Calculated properties

compound & space group & case & method & remark & result \\
\hline
TiW2 & I4/mmm & (001) surface, 4.7 Å film & DFT-HSE06 & - & density of states within about 0.2 eV of the Fermi level 0.839 states/eV per atom \\
Ga$_{2}$TaSbO$_{8}$ & #65 & neutral vacant oxygen site (Va$_{\mathrm{O}}$) (next to 1 Ga, 1 Sb and 1 Ta), 24-atom cell & evGW0@PBEsol & - & calculated widest gap near the Fermi level 3.271 eV; calculated gap between filled and empty levels 3.271 eV \\
Pt-Pd-Au compound Pt$_{3}$Pd$_{4}$Au & #12 & neutral antisite palladium on the gold sublattice (Pd$_{\mathrm{Au}}$), 32-atom cell & DFT-PBEsol & - & density of states within about 0.4 eV of the Fermi level 1.531 states/eV per atom \\
Ti5Rh4Pt & P4/mmm & (110) surface, 4.1 Å film & HSEsol & - & calculated band gap 0.00 eV \\
Sc2Te3 & C2/m & (010) surface, 12.2 Å film & DFT-HSE06 & - & electron affinity 4.05 eV \\
Zr-Nb-Mn compound ZrNbMn$_{4}$ & #164 & (10$\bar{1}$0)-oriented surface, 12.5 Å film & r²SCAN+rVV10 & - & net magnetic moment 1.80 μB/atom \\
Al2V2O7 & C2/c & - & LDA+U & - & largest spin moment on one atom 1.031 μB \\
ScV$_{2}$B$_{6}$ (scandium vanadium boride) & #191 & neutral boron self-interstitial (B$_{\mathrm{i}}$), 27-atom cell, from the pure elements & DFT-HSE06 & doubtful: it includes the strain energy of another functional's geometry & formation energy 3.57 eV \\
Pd$_{5}$GaP (palladium gallium phosphide) & #123 & aluminum-for-gallium substitution (Al$_{\mathrm{Ga}}$), 1 in 4 & DFT-PBEsol & - & density of states within about 0.4 eV of the Fermi level 0.178 states/eV per atom \\
InGa$_{5}$AsSb$_{5}$ & #156 & neutral antisite antimony on the gallium sublattice (Sb$_{\mathrm{Ga}}$) (site 5 of 5), 36-atom cell & DFT (LDA) & doubtful & net spin moment of the cell 0.438 μB; largest spin moment on one atom 0.098 μB \\
Al$_{4}$HfZr$_{2}$C$_{6}$ (aluminum hafnium zirconium carbide) & #166 & neutral antisite aluminum on the hafnium sublattice (Al$_{\mathrm{Hf}}$), 52-atom cell & DFT-r2SCAN & - & density of states within about 0.4 eV of the Fermi level 0.175 states/eV per atom \\
Hf5S8 & R-3m & Se substituting for S (3-fold site), 1 in 16 & vdW-DF-C09 & doubtful: it includes the strain energy of another functional's geometry & substitution energy 0.85 eV \\
Cu3Au-type MnPt$_{3}$ & - & antimony-for-platinum substitution (Sb$_{\mathrm{Pt}}$), 1 in 24 & DFT-r2SCAN & - & lattice constant a 3.925 Å; mean distance from the doped site to its 12 nearest neighbours 2.807 Å; change in volume per atom 1.362 % \\
lithium hafnium chloride (Li$_{2}$HfCl$_{6}$) & #148 & - & rVV10 & without LO-TO splitting & highest zone-center phonon frequency 318 cm-1 \\
Si$_{3}$C & #63 & (001)-oriented surface, 6.6 Å film & MS-PBEl & - & work function 4.69 eV \\
Li$_{4}$SeO$_{5}$ & #15 & vanadium-for-selenium substitution, 1 in 4 & rVV10+U+SOC & - & net spin moment of the cell 1 μB; largest orbital moment on one atom, in size 0.003 μB \\